compound & symmetry & system & functional & remark & surface energy [J m⁻²] \\
\hline
(110)-oriented tetragonal MoGeSi surface & I4mm, No. 107 & 11.5 Å slab & LDA & - & 2.34 \\
(010)-oriented orthorhombic CoNiSi$_2$ surface & Pmc2$_1$, No. 26 & 11.6 Å slab & PET-OMAD-S (machine-learned potential) & - & 3.29 \\
lautite (CuAsS) & Pnma & (100) surface, 11.3 Å film & rSCAN & doubtful: it includes the strain energy of another functional's geometry & 0.46 \\
(11$\bar{2}$0)-oriented hexagonal Ni$_3$CuSn$_2$ surface & P$\bar{6}$m2, No. 187 & 8.6 Å slab & r²SCAN & doubtful: it includes the strain energy of another functional's geometry & 0.97 \\
(11$\bar{2}$0)-oriented trigonal SrGaAl$_2$As surface & P3m1, No. 156 & 8.5 Å slab & GGA-PBEsol & - & 0.65 \\
(010)-oriented monoclinic ordered Ga$_{0.5}$Al$_{0.5}$Sb surface & Cm, No. 8 & 8.4 Å slab & GGA-PBE & - & 0.38 \\
(110)-oriented orthorhombic ordered NiGe$_{0.5}$Si$_{0.5}$ surface & Pmm2, No. 25 & 9.0 Å slab & MACE-MPA-0 (machine-learned potential) & - & 0.80 \\
(100)-oriented tetragonal SrLaCuO$_4$ surface & I4mm, No. 107 & 7.6 Å slab & SevenNet-l3i5 (machine-learned potential) & - & 0.84 \\
SnPb2Ge3 & I-4m2 & (100) surface, 6.7 Å film & PET-OMat-S (machine-learned potential) & - & 0.48 \\
(10$\bar{1}$0)-oriented wurtzite ZnO surface & - & 5.6 Å slab & rigid-ion Morse (force field) & - & 1.21 \\
(010)-oriented orthorhombic ordered Ge$_{0.5}$Si$_{0.5}$O$_2$ surface & Pmn2$_1$, No. 31 & 17.3 Å slab & rigid-ion Morse (force field) & - & 2.15 \\
(110)-oriented tetragonal GeSe$_2$ surface & I$\bar{4}$2d, No. 122 & 8.6 Å slab & LDA & doubtful: it includes the strain energy of another functional's geometry & 0.64 \\